First-principles data

PdNb2Se6 (C2/m), neutral Pd-on-Se antisite (site 1 of 3), 45-atom cell, from the pure elements
functional: r²SCAN+D3(BJ)
formation energy E_f: 2.1 eV

orthorhombic Au₁₄CuGe (Amm2, orthorhombic), neutral Ge-on-Au antisite defect (site 4 of 7), vs. pure elements, 32 atoms/cell
functional: r²SCAN+SOC
remark: doubtful: it includes the strain energy of another functional's geometry
formation energy E_f: 0.5 eV

tetragonal Ag₆GaAl (P4/mmm, tetragonal), neutral Ag-on-Al antisite defect, vs. pure elements, 32 atoms/cell
functional: SevenNet-0 (machine-learned potential)
formation energy E_f: 0.3 eV

monoclinic In₅GaP₃As₃ (Pm, monoclinic), neutral native Ga interstitial, vs. pure elements, 24 atoms/cell
functional: r²SCAN+SOC
formation energy E_f: 2.7 eV

monoclinic Ge₅Si₂C (Cm, monoclinic), neutral Li interstitial, vs. pure elements, 32 atoms/cell
functional: MACE-MPA-0 (machine-learned potential)
formation energy E_f: -0.2 eV

monoclinic In₅GaSb₆ (P2, monoclinic), neutral Sb vacancy (next to 1 Ga and 3 In), vs. pure elements, 24 atoms/cell
functional: r²SCAN+D3(BJ)
remark: doubtful: it includes the strain energy of another functional's geometry
formation energy E_f: 2.7 eV

orthorhombic Nb₁₃Au₃ (Pmmm, orthorhombic), neutral Au-on-Nb antisite defect (site 3 of 6), 32-atom supercell, Nb-rich conditions
functional: r²SCAN+rVV10
formation energy E_f: 0.8 eV

Hf2TaS2Se4 (P3m1), neutral S vacancy (next to 3 Ta), 36-atom cell, from the pure elements
functional: rVV10
formation energy E_f: 2.8 eV

TaNiSi (Pnma), neutral Si-on-Ni antisite, 24-atom cell, from the pure elements
functional: PET-OMat-S (machine-learned potential)
formation energy E_f: 1.3 eV

rhombohedral Sc₄Pt₂PdCu (R3̄m, rhombohedral), neutral Pd-on-Pt antisite defect, vs. pure elements, 32 atoms/cell
functional: r²SCAN+SOC
remark: doubtful: it includes the strain energy of another functional's geometry
formation energy E_f: 0.9 eV

MgHgZn2Te4 (P3m1), neutral Te vacancy (next to 3 Hg and 1 Zn), 32-atom cell, from the pure elements
functional: GGA-PBEsol
formation energy E_f: 1.8 eV

triclinic Zr₃TiN₄ (P1̄, triclinic), neutral Zr vacancy (site 2 of 2), vs. pure elements, 32 atoms/cell
functional: r²SCAN
formation energy E_f: 2.4 eV

monoclinic In₇P₂Sb₅ (Cm, monoclinic), neutral Sb vacancy (site 1 of 5), vs. pure elements, 42 atoms/cell
functional: GGA-PBEsol
formation energy E_f: 1.8 eV

hexagonal CaAl₂Si₂ (P6₃/mmc, hexagonal), neutral Ca vacancy, vs. pure elements, 30 atoms/cell
functional: PET-OMAD-S (machine-learned potential)
formation energy E_f: 3.1 eV

hexagonal La₅ZnPb₃ (P6₃/mcm, hexagonal), neutral La-on-Zn antisite defect, vs. pure elements, 36 atoms/cell
functional: PET-OMat-S (machine-learned potential)
formation energy E_f: 0.7 eV

triclinic Zr₂TiGeO₈ (P1, triclinic), neutral Zr vacancy (site 1 of 2), vs. pure elements, 36 atoms/cell
functional: MACE-MPA-0 (machine-learned potential)
formation energy E_f: 12.8 eV

rhombohedral MgCd₃Zn₂O₆ (R3, rhombohedral), neutral O vacancy (site 4 of 4), vs. pure elements, 24 atoms/cell
functional: MACE-MPA-0 (machine-learned potential)
formation energy E_f: 3.0 eV

rhombohedral YPt₄GaAl₂ (R3̄m, rhombohedral), neutral Ga vacancy, vs. pure elements, 32 atoms/cell
functional: r²SCAN+D3(BJ)-ATM
remark: doubtful: it includes the strain energy of another functional's geometry
formation energy E_f: 1.3 eV

trigonal MgCdZn₄O₆ (P3, trigonal), neutral O vacancy (next to 1 Cd, 1 Mg and 2 Zn), vs. pure elements, 36 atoms/cell
functional: GGA-PBEsol
formation energy E_f: 3.7 eV

trigonal In₅GaP₆ (P3m1, trigonal), neutral Ga-on-P antisite defect (site 1 of 6), vs. pure elements, 36 atoms/cell
functional: PET-OMat-S+D3(BJ) (machine-learned potential)
formation energy E_f: 2.1 eV

hexagonal Mg₁₅Si (P6̄m2, hexagonal), neutral Mg vacancy (site 2 of 5), 48-atom supercell, Si-rich conditions
functional: optB88-vdW
remark: doubtful: it includes the strain energy of another functional's geometry
formation energy E_f: 0.7 eV

monoclinic Ni₂AuAgSn₄ (C2/m, monoclinic), neutral Au-on-Ni antisite defect, vs. pure elements, 32 atoms/cell
functional: r²SCAN+rVV10
formation energy E_f: 0.4 eV

NaCd2InS4 (I-42m), neutral Na-on-In antisite, 32-atom cell, from the pure elements
functional: LDA
remark: doubtful: it includes the strain energy of another functional's geometry
formation energy E_f: 2.7 eV

trigonal MgZn₅S₅Te (P3m1, trigonal), neutral native Zn interstitial, vs. pure elements, 48 atoms/cell
functional: GGA-PBEsol
formation energy E_f: 1.8 eV